Simulation summary

At the ωB97M-V/SMD//B3LYP-D4 with no outer waters level, aqueous [La(C2H7O7P2)(H2O)7]²⁺ (capped square antiprismatic, singlet, ligand bound by 2 phosphoryl O, protonated at alcohol O and phosphoryl O ×3; ligand, in any protonation state: 1-hydroxyethane-1,1-diphosphonate) shows a Wiberg bond index between La and the ligand's phosphoryl O of 0.31, a La–Ow Wiberg bond index (min) of 0.22 and a maximum La–OH₂ Wiberg bond index of 0.25.